Simulation summary

| Formula | Space group | System | Method | Remark | Result | expt. |
|---|---|---|---|---|---|---|
| PtAu<sub>7</sub> intermetallic | No. 225 | - | r2SCAN | - | lattice constant a 8.194 Å | - |
| Ta<sub>2</sub>Nb<sub>2</sub>CN<sub>3</sub> | No. 164 | - | r2SCAN | - | energy of formation -1.0 eV per atom | - |
| Sc<sub>2</sub>Cu<sub>2</sub>Hf<sub>2</sub>AsS<sub>7</sub> | No. 1 | near configuration | HSE06 | doubtful: it includes the strain energy of another functional's geometry | interaction energy of the pair (negative for attraction) -1.730 eV | - |
| calcium arsenide (CaAs<sub>2</sub>) | No. 62 | (001) slab, 15.5 Å thick | HISS | - | work function 3.5 eV | - |
| Y5SiSe5 | P-1 | neutral Y vacancy (site 2 of 3), 33-atom cell, from the pure elements | LDA | doubtful: it includes the strain energy of another functional's geometry | defect formation energy 4.1 eV | - |
| aluminum molybdenum oxide (Al<sub>2</sub>MoO<sub>6</sub>) | No. 136 | (001) slab, 17.1 Å thick | HSE06 | - | ionization potential 6.1 eV | - |
| K<sub>3</sub>OBr | No. 127 | - | r2SCAN+D4 | - | energy of formation -1.6 eV per atom | - |
| Hf<sub>2</sub>ZrS<sub>4</sub>Se<sub>2</sub> | No. 156 | iodine-on-selenium substitution (I<sub>Se</sub>) (next to 3 Hf), on 1 of 8 sublattice sites | r2SCAN+D3(BJ) | doubtful | net spin moment of the cell 0.267 μB; largest spin moment on one atom 0.032 μB | - |
| sodium technetium oxide (Na<sub>4</sub>TcO<sub>5</sub>) | No. 79 | neutral oxygen vacancy (V<sub>O</sub>) (5-fold site), 30-atom host supercell, chemical potentials taken from the elemental phases | HSE06 | doubtful: it includes the strain energy of another functional's geometry | defect formation energy 3.1 eV | - |
| Nb3Si2 | P4/mbm | Cd substituting for Nb (4-fold site), 1 in 18 | r2SCAN | - | lattice constant a 6.743 Å; lattice constant c 3.499 Å; mean distance from the doped site to its 4 nearest neighbours 2.681 Å; change in volume per atom 0.168 % | - |
| Sr<sub>3</sub>CaAg<sub>8</sub>Al<sub>8</sub> intermetallic | No. 107 | - | HISS | - | density of states within about 0.4 eV of the Fermi level 0.423 states/eV per atom; energy of mixing from SrAg2Al2 and CaAg2Al2 in the P4/nmm structure -0.026 meV/atom | - |
| V<sub>4</sub>CrMn intermetallic | No. 123 | neutral chromium antisite on the vanadium site (Cr<sub>V</sub>) (next to 4 Cr, 1 Mn and 9 V), 24-atom host supercell, chemical potentials taken from the elemental phases | r2SCAN+rVV10 | - | defect formation energy 0.2 eV | - |
| indium gallium phosphide (In<sub>2</sub>GaP<sub>3</sub>) | No. 146 | lead-on-indium substitution (Pb<sub>In</sub>) (site 2 of 2), on 1 of 16 sublattice sites | HSE06 | - | theoretical widest gap near the Fermi level 1.149 eV; theoretical gap between filled and empty levels 0.000 eV | - |
| Pd<sub>5</sub>CuGa<sub>6</sub> intermetallic | No. 65 | (010) slab, 13.0 Å thick | PBEsol | - | surface energy 1.0 J/m² | - |
| NiGa<sub>5</sub> intermetallic | No. 140 | copper-on-nickel substitution (Cu<sub>Ni</sub>), on 1 of 4 sublattice sites | r2SCAN | doubtful | density of states within about 0.4 eV of the Fermi level 0.213 states/eV per atom | - |
| barium zirconium sulfide (Ba<sub>6</sub>ZrS<sub>8</sub>) | No. 225 | neutral sulfur vacancy (V<sub>S</sub>) (5-fold site), 30-atom supercell | RS-DDH | doubtful: a hybrid seldom loses a moment, so this one has probably kept a false state from its start | theoretical widest gap near the Fermi level 3.007 eV; net spin moment of the cell 0.000 μB; largest spin moment on one atom 0.097 μB | - |
| epsilon-indium monoselenide | No. 187 | tin-on-selenium substitution (Sn<sub>Se</sub>) (site 1 of 2), on 1 of 16 sublattice sites | r2SCAN+D3(BJ) | doubtful | substitution energy 3.0 eV | - |
| ordered BaIn<sub>3.5</sub>Al<sub>0.5</sub> | No. 115 | neutral interstitial hydrogen atom (H<sub>i</sub>), 40-atom host supercell, chemical potentials taken from the elemental phases | HSE06 | doubtful: it includes the strain energy of another functional's geometry | defect formation energy 0.3 eV | - |
| MnPd8 | I4/mmm | (100) surface, 8.2 Å film | r2SCAN | - | density of states within about 0.2 eV of the Fermi level 1.002 states/eV per atom; spin polarisation near the Fermi level -30.94 %; largest spin moment on one atom 4.141 μB | - |
| TlMnAsI<sub>6</sub> (11-20) | No. 149 | 7.3 Å thick | PET-OMat-S (machine-learned potential) | - | surface energy 0.0 J/m² | - |
| aragonite CaCO3 | Pnma | (001) surface, 15.9 Å film | LDA | doubtful: it includes the strain energy of another functional's geometry | surface energy 0.7 J/m² | CaCO3 (R-3c): surface energy 0.23 J/m² (single crystal, solid-vapour) |
| Ge<sub>3</sub>C<sub>2</sub> | No. 119 | indium-on-germanium substitution (In<sub>Ge</sub>) (site 1 of 4), 16.7% In-doped | HISS | - | density of states within about 0.4 eV of the Fermi level 0.130 states/eV per atom | - |
| InGa5Te3Se3 | Cm | sheet, 1 layer | HSE06+D3 | doubtful | ionization potential 5.7 eV | - |
| Rh<sub>3</sub>BSn | No. 140 | gallium-on-tin substitution (Ga<sub>Sn</sub>), on 1 of 6 sublattice sites | rMS-RPBEl | doubtful: it includes the strain energy of another functional's geometry | substitution energy 0.0 eV | - |
| HfCoAl<sub>5</sub> intermetallic | No. 123 | neutral cobalt antisite on the aluminum site (Co<sub>Al</sub>) (12-fold site), 28-atom host supercell, chemical potentials taken from the elemental phases | vdW-DF-cx | doubtful: it includes the strain energy of another functional's geometry | defect formation energy -0.7 eV | - |
| strontium ruthenium iron oxide (Sr<sub>2</sub>RuFeO<sub>6</sub>) | No. 12 | neutral strontium vacancy (V<sub>Sr</sub>), 40-atom supercell | AM05 | doubtful: the moment doesn't fit the electron count, so bands are partly filled on this k-mesh | net spin moment of the cell 19.81 μB; largest spin moment on one atom 3.493 μB | - |
| LaScPd2Ga2 | P-3m1 | - | r2SCAN | - | theoretical band gap 0.0 eV | - |
| PdAu3Cu2In3 | P-62m | (10-10) surface, 19.8 Å film | BLYP | doubtful: it includes the strain energy of another functional's geometry | surface energy 0.4 J/m² | - |
| monoclinic potassium lutetium tungstate | - | - | HSE06 | - | theoretical widest gap near the Fermi level 5.063 eV; theoretical gap between filled and empty levels 5.063 eV | - |
| TaMo<sub>4</sub> intermetallic | No. 139 | neutral interstitial oxygen atom (O<sub>i</sub>), 25-atom supercell | r2SCAN | - | density of states within about 0.4 eV of the Fermi level 0.490 states/eV per atom | - |
| monazite-type calcium sulfate | - | tellurium-on-sulfur substitution (Te<sub>S</sub>), on 1 of 4 sublattice sites | HSE06 | doubtful | substitution energy 4.1 eV | - |
| LaPtAuAl5 | Imm2 | (100) surface, 8.3 Å film | TM | doubtful | density of states within about 0.2 eV of the Fermi level 0.423 states/eV per atom | - |